According to GGA-PBEsol, Rb2Pd3Se4 (Fddd, orthorhombic) (under uniaxial strain of -1% in the [010] direction) has a strain energy per atom of 0.258 meV atom⁻¹ and a uniaxial stress σ (positive in tension) of -0.297 GPa.

At the rigid-ion Morse (force field) level, Mg2ZnO3 (P-3m1) (-1% biaxial strain in the (0001) plane) shows a strain energy per atom of 2.173 meV atom⁻¹ and an average in-plane normal stress (+ tensile, − compressive) of -3.776 GPa.

According to AM05, HfSiS (P4/nmm, tetragonal) (under biaxial strain of +2% in the (001) plane) has a strain energy per atom of 12.37 meV atom⁻¹ and an average in-plane normal stress (+ tensile, − compressive) of 6.053 GPa.

According to LCBOP (force field), a sheet of C (in-plane uniaxial ε = +1.2%, ⊥ shortest lattice translation) has a strain energy per atom of 3.612 meV atom⁻¹ and a uniaxial stress (tension positive) of 3.648 N/m.